* BaSrCa2Ti4O12 [I4/mmm], +3% biaxial strain in the (001) plane, other dimensions held: PBE electron band mass 0.63 m_e
* TiV2RuO6 [R3], +0.5% biaxial strain in the (0001) plane: PBEsol strain along the (0001) plane normal -0.616 %
* ZrMoCN [R3m]: LDA atomic volume 10.9 Å^3/atom
* HfMoSe4 [Cmmm]: MACE-MPA-0 (machine-learned potential) atomic volume 24.2 Å^3/atom